DFT results

* Sc4HfCu5 in P4/mmm: DFT (r2SCAN) λ at the reflectance dip 460 nm, minimum reflectance of the dip 30 %
* Ca3AgSn3Bi2 in P-62m: r2SCAN+rVV10 λ at the reflectance dip 670 nm, minimum reflectance of the dip 45 %
* Ni2RuPtAl4 in R-3m: DFT (r2SCAN) λ at the reflectance dip 410 nm, minimum reflectance of the dip 38 %
* Ca2CuGa3Ge4 in P-4m2: DFT (r2SCAN) λ at the reflectance dip 600 nm, minimum reflectance of the dip 55 %
* Li3ScCd4 in P4/mmm: DFT (r2SCAN) λ at the reflectance dip 570 nm, minimum reflectance of the dip 60 %
* SrCa2Ga6 in P6/mmm: DFT (r2SCAN) λ at the reflectance dip 470 nm, minimum reflectance of the dip 31 %
* YPd4Au2 in I4/mmm: DFT (r2SCAN) λ at the reflectance dip 460 nm, minimum reflectance of the dip 49 %
* Zr2Rh3Zn in P-3m1: DFT (r2SCAN) λ at the reflectance dip 550 nm, minimum reflectance of the dip 41 %
* SrMgSi2 in Pnma: DFT (r2SCAN) λ at the reflectance dip 650 nm, minimum reflectance of the dip 41 %
* Zr2Ta3Ru in P63/mmc: DFT (r2SCAN) λ at the reflectance dip 400 nm, minimum reflectance of the dip 46 %
* BaAu4Bi in F-43m: DFT (r2SCAN) λ at the reflectance dip 540 nm, minimum reflectance of the dip 46 %
* Mg3GeN in Pm-3m: DFT (r2SCAN) λ at the reflectance dip 520 nm, minimum reflectance of the dip 10 %
* Y2NiSi3 in P6/mmm: DFT (r2SCAN) λ at the reflectance dip 460 nm, minimum reflectance of the dip 41 %
* Ta2GeC in R3m: DFT (r2SCAN) λ at the reflectance dip 460 nm, minimum reflectance of the dip 46 %
* Mg2Ag9Al4 in P-3m1: DFT (r2SCAN) λ at the reflectance dip 650 nm, minimum reflectance of the dip 60 %
* ScAuIn in P-62c: DFT (r2SCAN) λ at the reflectance dip 440 nm, minimum reflectance of the dip 43 %
* La2PtSe in P63/mmc: r2SCAN+rVV10 λ at the reflectance dip 520 nm, minimum reflectance of the dip 19 %
* Hf2Ni4GaAl in P-3m1: DFT (r2SCAN) λ at the reflectance dip 620 nm, minimum reflectance of the dip 39 %
* SrCaInSn in F-43m: DFT (r2SCAN) λ at the reflectance dip 480 nm, minimum reflectance of the dip 44 %
* V2MnCoIr2Al2 in P-4m2: DFT (r2SCAN) λ at the reflectance dip 580 nm, minimum reflectance of the dip 46 %
* SrYNi2As2 in P-3m1: DFT (r2SCAN) λ at the reflectance dip 660 nm, minimum reflectance of the dip 40 %
* La3RhAuO in P21/m: DFT (r2SCAN) λ at the reflectance dip 510 nm, minimum reflectance of the dip 37 %
* BaAu2SiTe4 in I-42m: r2SCAN+rVV10 λ at the reflectance dip 400 nm, minimum reflectance of the dip 33 %
* CaPtAs in P-6m2: DFT (r2SCAN) λ at the reflectance dip 690 nm, minimum reflectance of the dip 48 %